Computed values

| formula | space group | case | method | computed band gap [eV] |
|---|---|---|---|---|
| delta-Pd2Al3 | - | - | r2SCAN+D3(BJ) | 0.00 |
| monoclinic Ta2Te3 | C2/m, no. 12 | free-standing 2D crystal, 1 layer | r2SCAN+D3(BJ) | 0.00 |
| rhombohedral In2ZrI6 | R-3, no. 148 | free-standing 2D crystal, 1 layer | HISS | 2.23 |
| orthorhombic Ca4MgS5 | Immm, no. 71 | - | DD-r2SCANH | 4.12 |